DFT results

EAM (force field) gives a (100)-oriented surface of Mo₄WTa (space group Cmmm) (4.5 Å slab) an E_surf of 2.2 J/m^2.